First-principles data

[r²SCAN+U, scaled to measurement] monoclinic BaZnAlF7 [C2/c, No. 15], ion: Mn2+: Eem(Mn²⁺) from r²SCAN+U = 2.28 eV
[r²SCAN+U, scaled to measurement] monoclinic CaLa2SnO6 [P21/c, No. 14]: Eem(Mn²⁺) from r²SCAN+U = 1.95 eV
[r²SCAN+U, scaled to measurement] sinhalite (MgAlO(BO3)): Eem(Mn²⁺) from r²SCAN+U = 1.70 eV
[r²SCAN+U, scaled to measurement] Ca5(HAsO4)2(AsO4)2·4H2O [C2/c]: Eem(Mn²⁺) from r²SCAN+U = 2.13 eV
[r²SCAN+U, scaled to measurement] triclinic Sr8Zn4Ta3SbO20F4 [P1, No. 1]: Eem(Mn²⁺) from r²SCAN+U = 1.67 eV
[r²SCAN+U, scaled to measurement] Ca2LaMg2Ge2O8(AsO4) [Ibca]: Eem(Mn²⁺) from r²SCAN+U = 1.53 eV
[r²SCAN+U, scaled to measurement] rhombohedral CdSiF6 [R-3, No. 148]: Eem(Mn²⁺) from r²SCAN+U = 2.31 eV
[r²SCAN+U, scaled to measurement] rhombohedral calcium triflate [R-3, No. 148]: Eem(Mn²⁺) from r²SCAN+U = 2.05 eV